Formula  Space group  System  experiment  Theory  Remark  Result
tetragonal Pt2Si  -  (100)-plane biaxial strain: +2.4%  -  PET-OMAD-S (machine-learned potential)  without LO-TO splitting  top optical phonon 345 cm⁻¹
Na2LaBiSe4  P2/m  -  -  r2SCAN meta-GGA  -  lowest optical phonon at the zone centre (negative if imaginary) 40.62 cm⁻¹
trigonal Cd3SSeTe  #156  -  -  DFT-LDA  -  density of states within about 0.2 eV of the Fermi level 0.220 states/eV per atom
cubic NaLi3TiS4  #215  -  -  r2SCAN meta-GGA  -  mean lattice thermal conductivity at 300 K 3.419 W/(m K); mean lattice thermal conductivity at 300 K with a single isotope of each element 3.431 W/(m K)
tetragonal Ag2CuSbSe4  #121  -  -  r2SCAN meta-GGA  -  volume 25.8 Å³ per atom
hexagonal Lu2Mg  #194  -  -  SevenNet-0 (machine-learned potential)  without LO-TO splitting  top optical phonon 179 cm⁻¹
BeCd3Te4  Cm  -  -  r2SCAN meta-GGA  -  static permittivity 10.6
cubic ZnAu3  #221  -  -  HSEsol  without LO-TO splitting  top optical phonon 154 cm⁻¹
monoclinic LiCu3O2  #3  -  -  GGA-PBEsol  -  lowest optical phonon at the zone centre (negative if imaginary) 50.74 cm⁻¹
orthorhombic Hg4Br3Cl3I2  #42  -  -  rVV10  -  volume 33.2 Å³ per atom
wurtzite BeTe  P63mc  at 4 GPa  BeTe (F-43m) at ambient pressure: band gap = 2.8 eV  DD-r2SCANH  -  calculated band gap 3.04 eV
tetragonal Al2ZnGeN4  #82  -  -  r2SCAN meta-GGA  -  volume 10.8 Å³ per atom
Ti2GeSi2  Immm  -  -  DFT-LDA  -  volume 14.8 Å³ per atom
monoclinic MoP2  #12  in the NbP2 lattice  -  r2SCAN+SOC  -  density of states within about 0.2 eV of the Fermi level 0.341 states/eV per atom
monoclinic Cu3AlGa2O6  #12  -  -  MACE-MPA-0 (machine-learned potential)  without LO-TO splitting  top optical phonon 652 cm⁻¹
cubic TaIrCuAl  #216  -  -  DFT-LDA  doubtful: the gap is so narrow that the bands may be crossed or inverted  calculated smallest direct gap 1.042 eV